First-principles data

| crystal | symmetry | case | theory | formation enthalpy [eV per atom] |
|---|---|---|---|---|
| wurtz-stannite CdAg<sub>2</sub>SiS<sub>4</sub> | - | - | r²SCAN | -0.6 |
| hexagonal strontium hexagallate | P6<sub>3</sub>/mmc, no. 194 | - | r²SCAN | -2.2 |
| orthorhombic KAl<sub>2</sub>(PO<sub>4</sub>)<sub>2</sub>F·4H<sub>2</sub>O | Pba2, no. 32 | - | r2SCAN+rVV10 | -2.1 |
| Cu<sub>2</sub>ZnSi<sub>0.25</sub>Ge<sub>0.75</sub>Te<sub>4</sub> | I-42m, no. 121 | random mixed crystal | r2SCAN+rVV10 | -0.2 |
| monoclinic PaGa<sub>2</sub>NaBr<sub>8</sub> | P2/m, no. 10 | - | r2SCAN+rVV10 | -1.2 |
| CuAl<sub>x</sub>Ga<sub>1−x</sub>S<sub>2</sub> (x = 0.25) | I-42d, no. 122 | random mixed crystal | r²SCAN | -0.8 |
| LuV0.5Mn0.5O3 | Pnma | random alloy | r2SCAN+U | -3.1 |
| Ca<sub>x</sub>Sr<sub>1−x</sub>SnO<sub>3</sub> (x = 0.75) | Pnma, no. 62 | random mixed crystal | r²SCAN | -2.5 |